First-principles data

PET-MAD-S 1.6 (machine-learned potential) predicts that Al₃As₂Sb (Cm, No. 8) has a cell volume per atom of 25.0 Å³/atom.